First-principles data

We ran ωB97M-V//ωB97X-D3(BJ) on the gas-phase reaction SiCl3(CH2CH2CH3) + SiH3OH → SiCl2(OSiH3)(CH2CH2CH3) + HCl (second reactant: a molecular model of a lone silanol, in its smallest model; surface modeled: silica) and found that its Eckart tunneling factor at the highest transition state (100 °C) is 1, its Eckart tunneling factor at the highest transition state (200 °C) is 1, its Eckart tunneling factor at the highest transition state (300 °C) is 1 and its Eckart tunneling factor at the highest transition state (400 °C) is 1.
We ran rev-vdW-DF2 on *CHCOH → *CCOH + *H over Ir(211) and found that its C-H distance in the transition state (breaking bond) is 1.51 Å, its magnitude of the transition state's imaginary frequency (rigid slab) is 791 cm-1, its net Bader charge on the adsorbate in the transition state is -0.40 e and its zero-point correction to the forward barrier is -0.15 eV.
When the Σ77 (645)[11-2] symmetric tilt grain boundary in CsCl-type RuAl is calculated with r2SCAN + Landauer transport (remark: this method missed its lab check on pure metals' clean boundaries), the specific resistance is 1.22 fΩ m², the mean electron reflection probability is 62.8 % and the Landauer conductance per area is 0.5147 ×10¹⁵ S/m².
We ran transition-state theory on optB88-vdW//r2SCAN+rVV10 on H2 adsorbed on hydroxylated monoclinic ZrO2(-111), with 4.5 bridging OH per nm², carrying the product of MoCl5 → MoCl4* + Cl* (1.33 nm² cell, gas at 10 Pa) (remark: not checked against measurements; the precursor's own reaction is doubtful; the reference surface relaxed to a lower form) and found that its log10 of the equilibrium fractional coverage by the intact molecule, ignoring reactions (250 °C) is -7.8.
We ran PBEsol + Boltzmann transport with a constant mean free path on BRh$_6$Sn$_4$ [#194] (r2SCAN structure) (remark: the same calculation in r2SCAN missed its lab check; so anisotropic that a polycrystal's value can lie far from the mean) and found that its apparent carrier density from the size of the mean Hall coefficient at 295 K is 0.977 ×10²² cm⁻³ and its Hall mobility at 295 K per nm of mean free path is 1.83 cm²/(V s).
We ran HSE06 on a $\mathrm{H_{i}}$ center in theta-Al$_2$O$_3$ [#12] (charge 0, spin 1/2, about Cs symmetry, nucleus: O with 3 Al at 1.76 to 1.83 Å, 2.46 Å from the atom with the most spin) (remark: this charge is never the stable one) and found that its isotropic ¹⁷O hyperfine coupling a is -32.5 MHz, its axial ¹⁷O hyperfine coupling b (A∥ = a + 2b) is -6.98 MHz, its quadrupole coupling eQVzz/h of ¹⁷O is 3.60 MHz, its field-gradient asymmetry η is 0.29, its net spin on the atom (in its Voronoi cell) is 0.041 electrons and its net s spin on the atom (in its PAW sphere) is 0.004 electrons.
We ran B2GP-PLYP-D3(BJ)//ωB97X-D3(BJ) on the gas-phase dissociative ionization e⁻ + Mo(MeCp)(CO) → Mo(MeCp) + CO⁺ + 2 e⁻ (remark: not checked against measurements; a ground state's spin is unsure; spin-contaminated) and found that its thermochemical threshold energy at 0 K is 16.64 eV.
We ran HSE06 ΔSCF on r2SCAN+rVV10 geometries on an N atom (bonded to H and 2 C) of gaseous di-sec-butylamine (HNsBu2) (isolated molecule) and found that its core-level N 1s binding energy (from the vacuum level, calibrated to one measured line) is 404.00 eV and its core-level N 1s binding-energy shift (relative to N bonded to 3 H in gaseous NH3) is -1.52 eV.
When a $\mathrm{Au_{Si}}$ center in beta-N$_4$Si$_3$ [#176] (in its lowest form at each charge) is calculated with DD-r2SCAN (remark: the spin is unsure; not checked against measurements), the lowest principal value of the elastic dipole (positive if it expands the crystal) (charge -1, Fermi level at the valence band top) is 6.8 eV, the middle principal value of the elastic dipole (positive if it expands the crystal) (charge -1, Fermi level at the valence band top) is 19.3 eV and the highest principal value of the elastic dipole (positive if it expands the crystal) (charge -1, Fermi level at the valence band top) is 27.3 eV.
When a pair of neutral Ru and Sb atoms in vacuum (lowest electronic state found, classical scattering by the repulsive part of the potential, Ru striking Sb at rest, by laboratory energy) is calculated with scalar-relativistic r2SCAN (remark: not checked against measurements), the nuclear stopping cross section (at 183 eV) is 485 eV Å², the nuclear stopping cross section (at 549 eV) is 938 eV Å², the nuclear stopping cross section (at 1830 eV) is 1740 eV Å² and the nuclear stopping cross section (at 5490 eV) is 2860 eV Å².
We ran r2SCAN+rVV10 on the reaction O-H* + Hf(OtBu)4 → O-Hf(OtBu)3* + tBuOH (Hf(OtBu)4 = tetrakis(tert-butoxo)hafnium) at a full inhibitor layer of aniline (bound by aniline + OH* → C6H6N* + H2O; 4.2 per nm²) on amorphous HfO2 with 6.7 OH per nm² (1.19 nm² cell) (remark: not checked against measurements; a surface atom is drawn up, over an unknown barrier; one patch of a glass that a learned potential made; the separated products may be too high) and found that its reaction energy (from the separated reactants to the separated products) is 0.98 eV.
We ran B2GP-PLYP-D3(BJ)//ωB97X-D3(BJ) on the gas-phase dissociative ionization e⁻ + Si(OMe)2(OtBu) → Si(OMe)(OtBu)⁺ + OCH3 + 2 e⁻ (remark: not checked against measurements) and found that its thermochemical threshold energy at 0 K is 10.97 eV.
We ran r²SCAN on Ru_Al at the Σ3 (111)[1$\bar{1}$0] STGB in CsCl-type IrAl (substituting on the most compressed Al site, one solute atom per 0.62 nm²) (remark: not checked against measurements; the solute relaxes over 1 Å off that site) and found that its segregation energy from a substitutional site in bulk IrAl (negative if bound) is -1.49 eV.
We ran transition-state theory on r2SCAN+rVV10 on the reaction C2H5O* + H2O → EtOH + OH* at a full inhibitor layer of ethanol (bound by EtOH + OH* → C2H5O* + H2O; 3.4 per nm²) on amorphous SiO$_2$ surface with an OH density of 4.1 nm⁻² (1.45 nm² cell, gas at 10 Pa) (remark: this method missed its lab check on layers' densities and losses; a lower path may exist; one patch of a glass that a learned potential made; the slab has a lower form) and found that its Arrhenius activation energy of the reaction from the adsorbed state (250 °C) is 1.48 eV, its log10 of the prefactor of the reaction from the adsorbed state in s⁻¹ (250 °C) is 12.8, its log10 of the rate constant of the reaction from the adsorbed state in s⁻¹ (250 °C) is -1.5, its log10 of the reverse rate constant in s⁻¹ (250 °C) is -0.9 and its log10 of the reaction probability per collision (250 °C) is -13.1.
We ran harmonic transition-state theory on RPBE//rev-vdW-DF2 on the reaction CHCHC* → C2H2* + C* on Ni/Si-terminated NiSi(111) (remark: the surface itself rearranges; a much lower path may exist) and found that its log10 of the forward rate constant in s⁻¹ (200 °C) is -5.5, its log10 of the forward rate constant in s⁻¹ (300 °C) is -2.3, its log10 of the forward rate constant in s⁻¹ (400 °C) is 0.0 and its log10 of the backward rate constant in s⁻¹ (300 °C, per site at unit coverages) is -0.2.
We ran r2SCAN+rVV10//rev-vdW-DF2 on the cyclo[CH$_2$CH$_2$CH$_2$CH$_2$CH$_2$CH$_2$] surface species on nickel (111) (remark: the same calculation in rev-vdW-DF2 missed its lab check on binding energies) and found that its harmonic free energy of adsorption at 10 Pa (200 °C) is 0.35 eV, its harmonic free energy of adsorption at 10 Pa (300 °C) is 0.57 eV and its harmonic free energy of adsorption at 10 Pa (400 °C) is 0.80 eV.
When the transition state for the gas-phase silylation reaction Ir(CH$_2$CHCH$_2$)(CO)$_3$ + SiH$_4$ → Ir(SiH$_3$)(CO)$_3$ + CH$_3$CHCH$_2$ (singlet path, step 2 of 2) is calculated with ωB97X-D3(BJ), the magnitude of the imaginary frequency is 896 cm-1, the Ir-H distance (additional bond between the two reactants) is 1.65 Å, the Ir-H Mayer bond order (additional bond between the two reactants) is 0.48 and the total Hirshfeld charge on the first reactant's atoms is 0.08 e.
When ZrO$_2$ (polar orthorhombic Pca2₁) doped with Cd on 6.25% of the cation sublattice and charge-balanced by vacancies on 3.12% of O sites (stress-free, one quasi-random Zr30Cd2O62 cell, single domain, axis 1 the long one and 3 along the polarization as counted from fluorite) is calculated with LDA (remark: not checked against measurements), the elastic constant C44 is 74 GPa, the elastic constant C55 is 77 GPa and the elastic constant C66 is 106 GPa.
We ran transition-state theory on ωB97M(2)//PBE0-D3(BJ) on the gas-phase reaction SnH3(vinyl) → SnH4 + C2H2 (remark: not checked against measurements) and found that its log10 of the high-pressure rate constant in s⁻¹ (200 °C) is -26.0, its log10 of the high-pressure rate constant in s⁻¹ (300 °C) is -19.0 and its log10 of the high-pressure rate constant in s⁻¹ (400 °C) is -14.0.
When the reaction Hf* + 4 F* + 2 HCOOH(g) → Hf vacancy + HfF2(HCOO)2(g) + 2 HF(g) at a top Hf atom (originally bonded to already come out onto the surface, 6.3 Å from its site, and has 6 F) on fluorinated monoclinic HfO2(-111), with 18.3 F per nm² (in a rebuilt form of the surface, 1.31 nm² cell) is calculated with ωB97M-V//r2SCAN+rVV10 (remark: r2SCAN+rVV10 missed its lab check on which materials etch; the surface has many rebuilt forms, and lower ones may exist; the surface is metastable, as it has a lower form), the overall reaction energy per atom removed is 3.17 eV.
When wurtzite ZnO with 16.7% Li and 16.7% Y on the cation sublattice (stress-free, one quasi-random Zn32Li8Y8O48 cell, single domain) is calculated with r²SCAN (remark: not checked against measurements), the piezoelectric constant e33 is 1.60 C/m², the piezoelectric constant e31 is -0.50 C/m², the piezoelectric constant e15 is -0.39 C/m² and the piezoelectric constant e31,f of a clamped film is -1.40 C/m².
We ran RPBE//rev-vdW-DF2 on the SiIOH* → OH* + SiI* step on ruthenium/silicon-terminated CsCl-type RuSi(110) (remark: not checked against measurements) and found that its reaction energy (each species adsorbed separately) is 0.61 eV.
When the reaction SiH2Cl2(g) → SiHCl2* + H* (dissociative adsorption) at the two atoms of one dimer (bare Ge and bare Ge) on clean 2×1 Si(001) with all top-layer sites occupied by germanium (2.36 nm² cell) is calculated with transition-state theory on rev-vdW-DF2//r2SCAN+rVV10 (remark: r2SCAN+rVV10 missed its lab check on barriers), the log10 of the rate of crossing the barrier in s⁻¹ (from the gas at 1 Torr, per free site, 400 °C) is -0.4, the log10 of the rate of crossing the barrier in s⁻¹ (from the gas at 1 Torr, per free site, 600 °C) is 0.1, the log10 of the rate of crossing the barrier in s⁻¹ (from the gas at 1 Torr, per free site, 800 °C) is 0.5, the log10 of the rate of crossing the barrier in s⁻¹ (from the gas at 1 Torr, per free site, 1000 °C) is 0.7, the log10 of the rate constant of crossing the barrier in s⁻¹ (from the adsorbed state, 400 °C) is 7.5 and the log10 of the rate constant of crossing the barrier in s⁻¹ (from the adsorbed state, 600 °C) is 8.5.
When gaseous IrO2H2⁻ (anion of: dihydridodioxoiridium) is calculated with ωB97M-V//ωB97X-D3(BJ) (remark: a ground state's spin is unsure), the ground-state spin multiplicity is 3.
When 1.56 at.% Ga-substituted Si (Fd-3m, impurity density 7.7×10²⁰ cm⁻³) (periodic array of neutral dopants, at the undoped r2SCAN lattice) is calculated with r²SCAN (remark: the same calculation in HSE06 missed its lab check), the change from spin-orbit coupling in the optical effective mass (undoped host with as many holes in rigid bands) is 2 %.
We ran rev-vdW-DF2 on an ordered monolayer of the carboxylic acid C7H6O2 (R-COOH → RCOO* + ½ H2, R = phenyl) on bare W(110) (4.72 molecules per nm², 2 per cell) (remark: this kind of calculation missed its lab check; such changes were mostly too negative) and found that its change in work function on coating is -2.02 eV.
We ran LAK on r2SCAN geometries on a Ga atom (bonded to 4 O; to 5 O without the defect; 2.60 Å from the defect) at an O vacancy holding one H (charge -1; as H on metal; the missing O was bonded to 1 In and 2 Ga; nearest metals Ga at 1.5 Å, Zn at 1.6 Å, Zn at 2.3 Å, Ga at 2.5 Å and Ga at 3.0 Å) in non-crystalline InGaZnO$_4$ (remark: such values missed their lab check; a learned potential made the glass; metals trap two of the electrons, and in HSE06 such forms are almost never as stable as charge +1) and found that its quadrupole coupling C_Q of ⁷¹Ga is 29.2 MHz.
When an intermediate in the gas-phase ligand-exchange reaction Ga(C$_2$H$_5$)$_3$ + AlH$_3$ → GaH(C$_2$H$_5$)$_2$ + AlH$_2$(C$_2$H$_5$) (singlet, with both the old and the new bonds) is calculated with ωB97X-D3(BJ), the Ga-C distance (bond that the reaction breaks) is 2.24 Å, the Ga-C Mayer bond order (bond that the reaction breaks) is 0.46, the Al-H distance (bond that the reaction breaks) is 1.73 Å, the Al-H Mayer bond order (bond that the reaction breaks) is 0.49, the Ga-H distance (bond that the reaction forms) is 1.75 Å and the Ga-H Mayer bond order (bond that the reaction forms) is 0.43.
When the gas-phase reaction Si(CH3)3(OCH3) + HOSiH2OSiH2OH → Si(CH3)3(OSiH2OSiH2OH) + CH3OH (second reactant: a molecular model of a pair of neighbouring silanols; surface modeled: silica) is calculated with ωB97X-D3(BJ), the Si-O distance (new bond in the first product) is 1.66 Å, the Si-O Mayer bond order (new bond in the first product) is 1.02, the H-O distance (new bond in the first product) is 0.96 Å, the H-O Mayer bond order (new bond in the first product) is 0.93, the Hirshfeld charge on the Si at the reaction site in the first product is 0.45 e and the H-O distance (new bond in the second product) is 0.96 Å.
When oxygen vacancy with incorporated sulfur near the interface between amorphous HfO$_2$ and the amorphous InGaZn$_4$O$_7$ beneath it (0.2 Å into the amorphous HfO2 from interface 1) is calculated with HSE06 (remark: one site in one model; the defect moves or rebonds away from this site; a lower structure may be missing; not checked against measurements), the binding energy (positive if bound) relative to a free S atom (Fermi level at the CBM of amorphous InGaZn4O7) is 1.32 eV.
We ran HSE06 on r2SCAN geometries on an O atom (bonded to 3 In and 1 Zn; 3.81 Å from the defect) at an O vacancy (charge 0; the missing O was bonded to 3 In and 1 Ga; nearest metals Ga at 1.6 Å, In at 1.9 Å, In at 2.4 Å, In at 2.4 Å and Ga at 3.5 Å) in non-crystalline In–Ga–Zn oxide with [In]:[Ga]:[Zn] = 2:1:2 (remark: such values missed their lab check; a learned potential made the glass) and found that its quadrupole coupling C_Q of ¹⁷O is -1.84 MHz.
We ran ωB97M-V/SMD//B3LYP-D4 on the third transition state for HF-assisted hydrolysis of the Si–N bond in the silicon nitride cluster model Si(NH$_2$)$_3$-NH$_2$ in aqueous solution (3 further explicit waters, etchant at 1 mol/L, associative path; at this point: 2 H transfers) and found that its Si-N Wiberg bond order (bond to the leaving group) is 0.64, its intrinsic atomic orbital charge on the central Si is 1.74 e and its intrinsic atomic orbital charge on the leaving N is -0.93 e.